Simulation summary

Formula & Case & Method & Remark & Mean Bader charge on the bonded Si neighbors before the kick [e] \\
\hline
initially clean asymmetric-dimer Si(100)-p(2×2) with Cl added to a coverage of 1.7 × 10¹⁴ atoms/cm² & recoil ejection of Cl from the surface, kick along the outward normal to the Cl atom, which has 1 Cl-Si bond to the surface and is outermost, 1.18 nm² cell at 0 K & r2SCAN meta-GGA & Bader's method divides the host's own bonds unreliably & 0.75 \\